Simulation summary

We ran scalar-relativistic LDA on an isolated pair of neutral Al and Ir atoms (lowest electronic state found, spin-unrestricted) (remark: unlike r2SCAN's) and found that its net number of unpaired spins (1.6 Å apart) is 0.00.

When the reaction Si-CH3 + NH3 → Si-NH2 + CH4 of one molecule with one Si-CH3 bond in methylated silica glass (SiCOH) with equal numbers of methyl groups and Si atoms (simulation cell Si22C22O33H66) (after reaction at a single typical site (originally: bond length 1.85 Å, attacked Si with 3 O and 1 C neighbors, departing C with 3 H and 1 Si at 110°, 111° and 112° to the bond)) is calculated with r2SCAN+rVV10 (remark: the glass is a bond-switching model), the Bader charge of the attacked Si is 3.24 e and the Bader charge of the molecule's N is -1.66 e.